Calculated properties

compound & system & functional & remark & electronic energy of reaction [eV] & reaction free energy at 200 °C with each gas at 1 bar [eV] & reaction free energy at 300 °C with each gas at 1 bar [eV] & reaction free energy at 400 °C with each gas at 1 bar [eV] \\
\hline
reaction 2 AlH3(N(CH3)3)(g) + 2 MoOCl4(g) → Mo(s) + MoO2Cl2(g) + 2 AlCl3(g) + 2 N(CH3)3(g) + 3 H2(g) & - & r2SCAN+rVV10//rev-vdW-DF2 & this method missed its lab check, putting depositions too far uphill & -5.13 & -7.79 & -8.31 & -8.83 \\
reaction Ru(dmbd)(CO)3(g) + 2 CH3CH(CH3)OH(g) → Ru(s) + 2 CH3C(CH3)O(g) + 2 CH3CCH(g) + 3 HCHO(g) & dmbd: 2,3-dimethylbutadiene & rev-vdW-DF2 & this method missed its lab check, putting depositions too far uphill & 6.95 & 3.19 & 2.52 & 1.85 \\